First-principles data

At the DFT-HSE06 level, O_i point defect near the interface of a-HfO$_{2}$ on a-Al$_{2}$O$_{3}$ (layer: amorphous Al$_{2}$O$_{3}$, distance from interface 1: 1.7 Å, bonded atoms: 2 Al + 1 Hf (charge +2), 3 Al (charge -2)) (remark: one site in one model; includes a wider rearrangement of the stack; its depth differs with its charge; this method missed its lab check) shows a transition level above valence band of amorphous HfO2 (0/-2) of 2.09 eV, a transition level below conduction band of amorphous HfO2 (0/-2) of 3.46 eV, a transition level above valence band of amorphous Al2O3 (0/-2) of 2.18 eV and a transition level below conduction band of amorphous Al2O3 (0/-2) of 3.26 eV. At the DFT-HSE06 level, near-interface W_Hf in an a-HfO$_{2}$/a-SiO$_{2}$ stack (z = 0.3 Å into a-HfO$_{2}$ (z = 0 at interface 2), bonding neighbors: 7 O) (remark: one site in one model; includes a wider rearrangement of the stack; not converged with the cell's size; this method missed its lab check) shows a transition level above valence band of amorphous HfO2 (-1/-2) of 4.21 eV, a transition level below conduction band of amorphous HfO2 (-1/-2) of 1.34 eV, a transition level above valence band of amorphous SiO2 (-1/-2) of 4.68 eV, a transition level below conduction band of amorphous SiO2 (-1/-2) of 2.79 eV, a transition level above valence band of amorphous HfO2 (-2/-3) of 4.36 eV and a transition level below conduction band of amorphous HfO2 (-2/-3) of 1.20 eV.